Simulation summary

Q: What does rev-vdW-DF2 give for Rh(cyclo[CCHCHCHCH])(CO)2 adsorbed on Rh(111) precovered with 5.7 CO per nm² (1.57 nm² cell)?
A: The shortest adsorbate-surface Rh-Rh bond length is 2.54 Å, the nearest-neighbour C_ads–Rh_surf distance is 2.00 Å, the longest intra-adsorbate Rh-C bond length is 1.98 Å, the longest C–C bond in the adsorbed species is 1.49 Å, the longest intra-adsorbate C-O bond length is 1.24 Å and the internal Rh-O bond length of the adsorbate is 2.22 Å.